Computed values

| compound | symmetry | case | theory | remark | result | lab value |
|---|---|---|---|---|---|---|
| Zr2Fe3Ge | P63/mmc | spin polarization neglected | DFT-PBEsol | doubtful | electronic density of states near the Fermi level (within about 0.4 eV) 1.491 states/eV per atom | - |
| tantalum nitride (TaN) | P63/mmc | -4.5% (0001) biaxial strain | DFT (r2SCAN) | - | strain perpendicular to the (0001) plane 1.683 % | - |
| hafnia (HfO2) | Pca21 | - | DFT-PBE | - | formation enthalpy -3.46 eV atom⁻¹ | HfO2 (phase not stated): formation enthalpy -271 kcal/mol (298 K) |
| La2BiAl3O9 | Cmmm | - | LAK | doubtful: it includes the strain energy of another functional's geometry | formation enthalpy -3.18 eV atom⁻¹ | - |
| HfGeSi4N8 | Pm | -2.4% (001) biaxial strain | GFN1-xTB (tight binding) | - | strain energy per atom 11.86 meV atom⁻¹; mean in-plane stress (negative in compression) -6.774 GPa | - |
| TaMoS4 | P-6m2 | - | PBE+D3(BJ) | without LO-TO splitting | highest Γ-point phonon frequency 448 cm-1 | - |
| Sc2Se3 | R-3m | - | PET-OMat-S+D3(BJ) (machine-learned potential) | - | G_VRH 23.66 GPa; E_Hill 58.99 GPa; elastic modulus C11 97.86 GPa; elastic modulus C12 25.25 GPa; elastic modulus C13 16.38 GPa; elastic modulus C33 53.94 GPa | - |
| Al7P3As4 | C2 | - | SevenNet-l3i5 (machine-learned potential) | - | G_VRH 35.20 GPa; E_Hill 91.70 GPa | - |
| HfCrC | P3m1 | - | DFT (r2SCAN) | - | net magnetization 0.53 μB per atom | - |
| HfTiS6 | - | sheet | DFT-PBE | - | harmonic mean of the directional hole effective masses 0.440 m₀ | - |
| PtSe2 | - | sheet, +1.5% biaxial strain in its plane | PET-OMat-S (machine-learned potential) | - | strain energy per atom 4.566 meV atom⁻¹; average in-plane stress σ2D (+ tensile, − compressive) 1.153 N/m | - |
| Ba2SbTaO6 | R-3 | - | DFT (r2SCAN) | doubtful | harmonic mean of the directional hole effective masses 0.338 m₀ | - |